Computed values

TiWTa4Al18 in Cmmm by rev-vdW-DF2 => calculated E_gap 0.00 eV
(001) PdSn4 surface in Ccce, 9.8 Å film by DFT (PBE) => mean nearest-neighbour distance 2.721 Å, distance between the top and bottom atomic planes of the slab 8.381 Å, minimum nearest-neighbour distance 2.678 Å